Calculated properties

Compound & Space group & Case & Method & Remark & Result \\
\hline
Y$_{4}$CuZn$_{2}$Ga (11$\bar{2}$0) surface & R$\bar{3}$m & 9.9 Å thick layer & DFT (r2SCAN) & - & work function φ 3.5 eV \\
CoPt3 & R-3m & (11-20) surface, 6.8 Å film & HSE12s & - & work function φ 4.9 eV \\
AgFeI$_{4}$ & I$\bar{4}$ & selenium-on-iodine substitution (Se$_\text{I}$), dopant: Se, 5% & r2SCANh & not the ground state & total magnetization of the cell 24 μB; maximum local spin moment 3.757 μB \\
TaMo3Se8 & Pm & - & GFN1-xTB (tight binding) & - & G$_{H}$ 26.68 GPa; Hill Young's modulus E$_{H}$ 68.17 GPa; Poisson's ratio (Voigt–Reuss–Hill average) 0.278 \\
moncheite (PtTe$_{2}$) & - & phosphorus-on-platinum substitution (P$_\text{Pt}$), on 1 of 9 sublattice sites & DFT (PBEsol) & - & lattice parameter a 4.021 angstrom; c 5.218 angstrom; average distance from the impurity site to the 6 nearest atoms 2.762 angstrom; volumetric strain based on volume per atom 0.135 % \\
WAl$_{3}$ & I4/mmm & - & DFT (PBEsol) & - & cell volume per atom 15 Å³ per atom \\
CoPSe & P21/c & (100) surface, 16.6 Å film & hybrid DFT (HSE06) & - & E$_{vac}$ − E$_{CBM}$ 4.4 eV \\
InB$_{2}$P$_{2}$As & P3m1 & - & DFT (LDA) & doubtful: it includes the strain energy of another functional's geometry & E$_{form}$ 0.1 eV per atom \\
MgSc3Pd2 & P4/mmm & (110) surface, 4.7 Å film & r2SCAN+D3(BJ)-ATM & - & work function φ 3.6 eV \\
Hf$_{2}$ZrSe$_{6}$ & C2/m & two-dimensional crystal, 2-layer & r2SCAN+D3(BJ) & - & E$_{vac}$ − E$_{CBM}$ 5.1 eV \\
NiAu5Cu6 & Cmmm & (010) surface, 11.7 Å film & r2SCAN+rVV10 & doubtful & mean density of states in a window of roughly ±0.2 eV centred on E$_{F}$ 0.272 states/eV per atom \\
ordered Cd$_{0.25}$Hg$_{0.25}$Zn$_{0.5}$Te & R3m & magnesium-on-zinc substitution (Mg$_\text{Zn}$) (site 2 of 2), on 1 of 8 sublattice sites & DFT (LDA) & - & calculated occupied-unoccupied gap 0.200 eV \\